compound & space group & system & theory & result \\
\hline
rhombohedral Zr2Co3Si & #166 & - & r²SCAN & net moment 0.00 μB/atom \\
monoclinic ZrCl4 & #13 & - & HSE & calculated least direct gap 4.81 eV \\
ScSbS3 & Pnma & Mg on Sc's site & the study of a defect (r2SCAN+rVV10, against HSE06's band edges) & defect's formation energy in mid-gap, under the growth that favours it 0.30 eV \\
monoclinic Ag23InBAs7S32 & #8 & - & r2SCANh & density 4.86 g/cm³ \\